Simulation summary

Q: What does DFT-PBEsol give for the band of the antisymmetric N-C stretch of CH3 bonded to N (mixed with the rock of CH3 bonded to N; one mode per cell) at the reacting site before the step O-H* + (O)2Hf(C5H5)(NMe2)* → (O)3Hf(C5H5)* + HNMe2 (earlier: HfCp(NMe2)3 binds at O-H and loses NMe2 as HNMe2, then the grafted group loses NMe2 as HNMe2 to another O-H) on amorphous SiO2 with 4.1 OH/nm² (supercell cross-section 1.5 nm²) (remark: not checked against measurements; one small patch, and a learned potential made the glass)?
A: The IR intensity per cell with the field normal to the surface is 2.5 km/mol.